Computed values

amorphous GeSe2, reaction Ge-Se + HBr → Ge-Br + H-Se of one molecule with one Ge-Se bond, at one 2.65 Å bond picked as typical, with the attacked Ge bonded to 3 Se, and the leaving Se to 3 Ge at angles of 97° and 105° to the bond / r2SCAN+rVV10 (remark: a learned potential made the glass; the attacked bond doesn't fully break) / ZPE correction to the barrier measured from the separated reactants (free gas and empty glass) 0.02 eV / ZPE-corrected minus uncorrected reaction energy (both measured from the free gas and the empty glass) 0.05 eV